{"compound": "tetragonal CoMnNi2", "space_group": "No. 139", "method": "MEAM (force field)", "shear modulus (Hill average) [GPa]": 74.04, "Young's modulus (Hill average) [GPa]": 195.8, "elastic constant C11 [GPa]": 245.9, "elastic constant C12 [GPa]": 144.3, "elastic constant C13 [GPa]": 152.7, "elastic constant C33 [GPa]": 262.4}
{"compound": "triclinic C26H17F2NO4", "space_group": "No. 2", "method": "SevenNet-l3i5+D3(BJ) (machine-learned potential)", "energy of formation [eV per atom]": -0.24}
{"compound": "tetragonal manganese dihydride", "space_group": "No. 139", "system": "under an applied pressure of 10 GPa", "method": "rVV10", "remark": "not the ground state", "volume [Å³ per atom]": 5.3}
{"compound": "rhombohedral As2Ga7P2Sb3", "space_group": "No. 160", "system": "with the lattice vectors of In7P2As2Sb3", "method": "vdW-DF", "theoretical band gap [eV]": 0.00}